Computed values

formula  space group  theory  phonon-limited electrical resistivity at room temperature [μΩ·cm]  phonon-limited electron mean free path at room temperature [nm]  measured
B2 FeCo  -  phonons alone in PBEsol, with the spins held in order, at 300 K  2.44  59.9  FeCo (phase not stated): resistivity 7 μΩ cm (298 K)
LuMnCoB2  I-4m2  phonons alone in PBEsol, with the spins held in order, at 300 K  23.03  6.3  -
antiperovskite Fe3SnN  Pm-3m  phonons alone in PBEsol, with the spins held in order, at 300 K  132.45  1.4  -
inverse Heusler Fe2NiSi  -  phonons alone in PBEsol, with the spins held in order, at 300 K  10.67  10.6  -